Simulation summary

With r2SCAN meta-GGA, we obtain for LaIrF6 (space group #225) (remark: has imaginary modes) a highest longitudinal-optic (LO) polar mode frequency of 606 cm⁻¹. With r²SCAN+rVV10 and HSE06, we obtain for C4H8Cl2CoO2 (space group #15) a highest longitudinal-optic (LO) polar mode frequency of 3128 cm⁻¹.